Simulation summary

* Ho2Ru3Ge5 (holmium ruthenium germanide) [Ibam]: r2SCAN Bader volume averaged over Ho sites 15.9 Å3, Bader volume averaged over Ru sites 18.9 Å3, Bader volume averaged over Ge sites 17.0 Å3